| Formula | Space group | Case | Theory | Remark | Result |
|---|---|---|---|---|---|
| Cs$_{2}$Sn$_{2}$Br$_{5}$I | Amm2, #38 | - | HSE | - | ΔE$_{f}$ -1.31 eV/atom |
| CaLi$_{2}$In | Fm-3m, #225 | lattice fixed to that of CaAu$_{2}$In | optB88-vdW | - | calculated band-gap energy 0.00 eV |
| RbSnTe$_{2}$F | P2$_{1}$/m, #11 | - | r²SCAN | - | mean atomic volume 31.0 Å^3/atom |
| Cu3Au-type VPt$_{3}$ | - | ε = +2% along [111], all other strain components zero | MEAM (force field) | without LO-TO splitting | highest Γ-point phonon frequency 244 cm-1 |
| NaBrF2 | P63/mmc | at 12 GPa | HSE | without LO-TO splitting | highest Γ-point phonon frequency 606 cm-1 |
| Heusler MgNi$_{2}$In | Fm-3m, #225 | - | PET-OMat-S (machine-learned potential) | - | lowest zone-center optical phonon frequency (negative if imaginary) 127.0 cm-1 |
| CdSnPAs | I2$_{1}$2$_{1}$2$_{1}$, #24 | - | r²SCAN | - | reciprocal of the direction-averaged inverse hole effective mass 0.080 m_0 |
| NaBiSeTe | R3m, #160 | - | HSE | - | calculated band-gap energy 1.73 eV |
| BaScAgS$_{2}$Se | Cmcm, #63 | - | GGA-PBEsol | - | reciprocal of the direction-averaged inverse hole effective mass 0.493 m_0; arithmetic mean of the Voigt and Reuss shear moduli 17.05 GPa; Young's modulus (Voigt–Reuss–Hill average) 46.39 GPa; Poisson's ratio (Voigt–Reuss–Hill average) 0.360; longitudinal acoustic velocity (polycrystalline average) 3.869 km s⁻¹ |
| Ag$_{2}$ZnSiTe$_{4}$ | I-4, #82 | - | PET-OMat-S (machine-learned potential) | without LO-TO splitting | highest Γ-point phonon frequency 321 cm-1 |
| Mo3Rh5 | Amm2 | - | rev-vdW-DF2 | - | density of states N(E) averaged over approximately E$_{F}$ ± 0.4 eV 0.810 states/eV per atom |
| LaCo$_{2}$Ga$_{2}$B | P4/mmm, #123 | - | PET-OMat-S (machine-learned potential) | - | mean atomic volume 15.3 Å^3/atom |
| VCu$_{3}$ | Pm-3m, #221 | - | rSCAN | - | density of states N(E) averaged over approximately E$_{F}$ ± 0.2 eV 0.478 states/eV per atom; mean Fermi speed 4.148 10⁵ m/s; spin polarization ratio near the Fermi energy -6.24 %; maximum local spin moment 2.341 Bohr magnetons |
| LiCo2Si | Fm-3m | on the lattice of LiRh2Si | HISS | - | magnetic moment per atom 0.89 μ_B/atom |
| InAlPAs | P3m1, #156 | - | r²SCAN | - | lowest zone-center optical phonon frequency (negative if imaginary) 64.73 cm-1; Tr(κ$_{L}$)/3 at 300 K 36.96 W/(m K); in-plane (⊥ c) lattice thermal conductivity at 300 K 39.19 W/(m K); lattice contribution to the c-axis thermal conductivity at 300 K 32.49 W/(m K); isotropic average of the lattice thermal conductivity tensor at 300 K in the absence of isotopic disorder 37.05 W/(m K) |
| LaSH | P-6m2, #187 | - | r²SCAN | - | reciprocal of the direction-averaged inverse hole effective mass 0.469 m_0 |